CsTiSSe (space group Pmm2)
functional: DFT-LDA
formation energy: -1.06 eV/atom

ordered Hg0.5Zn0.5S (space group P3m1)
functional: PET-OMAD-S+D3(BJ) (machine-learned potential)
formation energy: -0.52 eV/atom

Zr6Fe7In16 (space group I4/mmm)
functional: GGA-PBE
formation energy: 0.02 eV/atom

CdSiCSe (space group P3m1)
functional: GGA-PBEsol
formation energy: 0.56 eV/atom

Hf2SnS6 (space group P-3m1)
functional: GGA-PBE
remark: doubtful: it includes the strain energy of another functional's geometry
formation energy: -1.20 eV/atom

Ce2TiO6 (space group P-3m1)
functional: MACE-MPA-0+D3(BJ) (machine-learned potential)
formation energy: -3.39 eV/atom

GaAlPSb (space group I2_12_12_1)
functional: GGA-PBEsol
remark: doubtful: it includes the strain energy of another functional's geometry
formation energy: -0.23 eV/atom

WZrS3Se (space group P3m1)
functional: GGA-PBEsol
remark: doubtful: it includes the strain energy of another functional's geometry
formation energy: -0.97 eV/atom

HfTaSi2 (space group R-3m)
functional: GGA-PBE
remark: doubtful: it includes the strain energy of another functional's geometry
formation energy: -0.32 eV/atom

Si3C2Ge (space group Cmc21)
functional: r²SCAN
remark: doubtful: it includes the strain energy of another functional's geometry
formation energy: 0.13 eV/atom

ordered Hf0.5Ti0.5Se2 (space group P-4m2)
functional: GGA-PBE
formation energy: -0.88 eV/atom

In2GaNSb2 (space group P3m1)
functional: GGA-PBE
formation energy: 0.18 eV/atom